Within r2SCAN meta-GGA, NiAs-type AuSn is found to have a density of states within about 0.2 eV of the Fermi energy of 0.314 states/eV per atom, a mean carrier speed at the Fermi energy of 12.02 10⁵ m/s, a ħω_p (directional average) of 7.464 eV, an intraband plasma energy for polarisation parallel to the basal plane of 7.683 eV, a c-axis Drude plasma frequency of 7.005 eV and a (ρλ)_avg over directions of 11.03 10⁻¹⁶ Ω m².